Calculated properties

reduced-density amorphous InGaZnO4 (ρ = 5.53 g cm⁻³), Zn atom (bonded to 4 O; 3.47 Å from the defect) at interstitial H (charge +1; as a hydroxyl; nearest metals Zn at 2.3 Å, Ga at 2.4 Å, Zn at 2.8 Å, Zn at 2.9 Å and Zn at 3.1 Å) by DFT-r2SCAN (remark: not checked against measurements; a learned potential made the glass; without the cell's charged background, about 0.2 eV higher per unit of positive charge; with the core hole its sign may differ) → ΔEB(Zn 1s, initial state) with respect to the pristine-film Zn average 0.35 eV, ΔEB(Zn 1s, initial state) with respect to the same site in the defect-free cell 0.07 eV